HSE06 predicts that Ta substituting for Ti (site 1 of 3) in Ti4Ni2P3 (Amm2) (1 in 16) has a density of states within about 0.4 eV of the Fermi level of 0.349 states/eV per atom.
PBEsol gives ZrAuNi₄ (F4̄3m) (remark: doubtful: the average over energy may be far from the value at the Fermi level itself, and can even change the other way) a density of states within about 0.4 eV of the Fermi level of 0.751 states/eV per atom.
PBEsol gives a V(Sn)⁰ center in Y₃RuAl₃Sn₂ (P31m) (calculated in a cell of 27 atoms) a density of states within about 0.4 eV of the Fermi level of 0.445 states/eV per atom.
HSE06 gives SrNi₂Ge (P6₃/mmc) a density of states within about 0.4 eV of the Fermi level of 0.432 states/eV per atom.